Simulation summary

ordered Hf<sub>0.5</sub>Ti<sub>0.5</sub>Pd<sub>3</sub> (space group P4/mmm) / DFT-r2SCAN / shear modulus 93.2 GPa / Young's modulus 241 GPa / Poisson ratio 0.29 / density 11.8 g/cm³ / hydrostatic bulk modulus 196 GPa / universal anisotropy index 0.30
KCuZrSe<sub>3</sub> (space group Cmcm) / DFT-r2SCAN / shear modulus 22.7 GPa / Young's modulus 56.5 GPa / Poisson ratio 0.25 / density 4.90 g/cm³ / hydrostatic bulk modulus 33.3 GPa / universal anisotropy index 2.4
CaPd<sub>2</sub>Sn (space group Pmmn) / DFT-r2SCAN / shear modulus 19.7 GPa / Young's modulus 52.3 GPa / Poisson ratio 0.32 / density 7.26 g/cm³ / hydrostatic bulk modulus 45.7 GPa / universal anisotropy index 4.9
La4Sb3O4 (space group Amm2) / DFT-r2SCAN / shear modulus 34.6 GPa / Young's modulus 89.3 GPa / Poisson ratio 0.29 / density 6.30 g/cm³ / hydrostatic bulk modulus 70.6 GPa / universal anisotropy index 0.59
La<sub>3</sub>NiSi<sub>3</sub> (space group Imm2) / DFT-r2SCAN / shear modulus 33.9 GPa / Young's modulus 87.5 GPa / Poisson ratio 0.29 / density 5.63 g/cm³ / hydrostatic bulk modulus 70.1 GPa / universal anisotropy index 0.40
BaY2CuO5 (space group Pnma) / DFT-r2SCAN / shear modulus 70.9 GPa / Young's modulus 180 GPa / Poisson ratio 0.27 / density 6.19 g/cm³ / hydrostatic bulk modulus 131 GPa / universal anisotropy index 0.38; vs measured: Young's modulus = 213 GPa, density = 6.197 g/cm³ (orthorhombic)
CaCuAl<sub>6</sub> (space group P4/mmm) / DFT-r2SCAN / shear modulus 50.9 GPa / Young's modulus 125 GPa / Poisson ratio 0.23 / density 2.95 g/cm³ / hydrostatic bulk modulus 75.6 GPa / universal anisotropy index 0.29
La4Ir3Cu (space group Pmm2) / DFT-r2SCAN / shear modulus 20.2 GPa / Young's modulus 56.0 GPa / Poisson ratio 0.39 / density 10.3 g/cm³ / hydrostatic bulk modulus 81.1 GPa / universal anisotropy index 0.87